Calculated properties

crystal, case, theory, remark, "dopant or impurity segregation energy, bulk Ru substitutional site as zero (negative if trapped) [eV]"
Ni impurity at the (21-31) twin boundary of hcp Ru, "substituting for Ru 0.9 Å from the boundary plane, one solute atom per 0.93 nm²", DFT-r2SCAN, this method missed its lab check, -0.58